With r2SCAN on HSE06 geometries, we obtain for the S_N-V_Al complex in AlN (charge 0, spin 1, about Cs symmetry, nucleus: N with 4 Al at 1.89 to 1.90 Å, 2.9 Å from the atom with the most spin, mean of 2 alike, the higher in isotropic coupling's size of 2 such) (remark: in a test radical the isotropic part was over 25% off the all-electron value) an isotropic hyperfine parameter A_iso of ¹⁴N of 2.50 MHz and a nitrogen-14 anisotropic hyperfine parameter (A∥ − a)/2 of 1.24 MHz.